With rev-vdW-DF2//r2SCAN+rVV10, we obtain for the reaction MoO2Cl2 → MoO2Cl* + Cl* at a full inhibitor layer of aniline (bound by aniline → C6H6N* + H*; 1.7 per nm²) on unpassivated a-HfO2 slab without adsorbates (1.19 nm² cell) (remark: not checked against measurements; in the adsorbed product the ligand only bridges to the surface; one patch of a glass that a learned potential made) a ΔE_rxn (separated reactants → adsorbed products) of -0.88 eV.